Calculated properties

clean (111)A surface of GaAs with 2×2 reconstruction, reaction Zn(CH3)2(g) → ZnCH3* + CH3* (dissociative adsorption; ZnCH3 goes to the As atom and CH3 to the Ga atom) at two bonded surface atoms (bare Ga and bare As), 1.66 nm² surface cell by r2SCAN+rVV10 → Zn-As distance at the transition state (a bond that the reaction forms) 2.39 Å, C-Ga distance at the transition state (a bond that the reaction forms) 2.09 Å, Zn-C distance at the transition state (a bond that the reaction breaks) 2.38 Å, lower bound on the transition state's imaginary frequency 44 cm-1